Q: What does PBEsol on HSE06 geometries give for a Ge-on-Zr substitution adjacent to a Nb-on-Zr substitution in monoclinic zirconia (charge -2, spin 1/2, about C1 symmetry, nucleus: Nb with 7 O at 2.00 to 2.28 Å, part of the defect and with the most spin) (remark: transition-metal guests' couplings missed their lab check; much of the isotropic part may be the PAW potential's error; the PAW potential put a test molecule's isotropic part far off; the orbital term is left out, and may be large)?
A: The isotropic hyperfine parameter a(⁹³Nb) is -135 MHz.

Task: estimate the HSE06 result for a C-on-O substitution adjacent to a Nb-on-Hf substitution in monoclinic hafnium oxide [P2<sub>1</sub>/c, No. 14] (charge +2, spin 1/2, on the O site with 3 Hf at a mean 2.08 Å, about C1 symmetry, nucleus: Nb with 6 O at 1.99 to 2.19 Å and 1 C at 2.02 Å, part of the defect, 2.02 Å from the atom with the most spin) (remark: transition-metal guests' couplings missed their lab check; much of the isotropic part may be the PAW potential's error; the PAW potential put a test molecule's isotropic part far off; the orbital term is left out, and may be large).
Answer: isotropic hyperfine parameter a(⁹³Nb) 13.1 MHz